Computed values

## CuPdZn (space group P21/m)
DFT (r2SCAN) results
colour CIELAB (L*): 82
colour CIELAB (a*): -1
colour CIELAB (b*): 5
colour CIELAB (C*): 5

## Cu3InSn4Sr2 (space group P-4m2)
DFT (r2SCAN) results
unscreened plasma energy of free electrons: 4.47 eV
least unscreened plasma energy over polarisations: 2.26 eV
lowest plasmon: 12.28 eV
sunlight absorbed by an opaque piece: 44 %
daylight through a 10 nm film: 22 %
width of hyperbolic range: 0.04 eV

## PdRhTe3 (space group Cmc21)
DFT (r2SCAN) results
calculated band gap with spin-orbit coupling: 0.00 eV

## AuFeV (space group I4mm)
DFT (r2SCAN) results
states at the Fermi level: 0.50 per eV per atom

## As4Rh6Yb (space group P-6m2)
DFT (r2SCAN) results
states at the Fermi level: 0.74 per eV per atom

## InPdPt2 (space group P21/m)
DFT (r2SCAN) results
mean Bader charge (Pt): -0.39 e
mean Bader charge (Pd): -0.18 e
mean Bader charge (In): 0.96 e

## AuCu3Pt2 (space group P4/mmm)
DFT (r2SCAN) results
absorption of a small sphere in water (400 to 700 nm): 18 μm²/μm³
absorption of a small sphere in water (700 to 1350 nm): 4.1 μm²/μm³

## Mn2ZrF8 (space group C2/m)
r2SCAN+U results
mean field temperature: 22 K
Curie Weiss temperature: -9.8 K
magnon bandwidth: 2.8 meV
fastest magnon speed: 0.89 km/s

## InO6RhTe (space group P-31c)
DFT (r2SCAN) results
bulk over shear modulus: 2.11
longitudinal sound speed: 6.42 km/s
transverse sound speed: 3.46 km/s
mean sound speed: 3.86 km/s
Debye temperature: 506 K
minimum lattice thermal conductivity: 1.4 W/(m K)

## FPSrZn (space group P4/nmm)
DFT (r2SCAN) results
gap slope with pressure: 1.0 meV/GPa
calculated gap slope with log volume: -0.06 eV
calculated least direct gap slope with log volume: -0.06 eV
hydrostatic bulk modulus: 64.7 GPa

## Cl8Rb (space group C2/m)
r2SCAN+rVV10 results
volume: 27.7 Å³/atom

## Ca3NbO6 (space group P21/c)
DFT (r2SCAN) results
field gradient Vzz (Nb): 4.67 ×10²¹ V/m²
field gradient's asymmetry (Nb): 0.85
quadrupole coupling size (Nb): 36.1 MHz
highest NQR line (Nb): 5.65 MHz